{"formula": "ZrSi2C3", "sg": "Imm2", "case": "+3% uniaxial strain along [010]", "xc": "mBJ", "computed band gap [eV]": 1.03}
{"formula": "InGa7Se6S2", "sg": "P3m1", "case": "under uniaxial strain of +1% in the [11-20] direction", "xc": "HSEsol+SOC", "computed band gap [eV]": 1.56}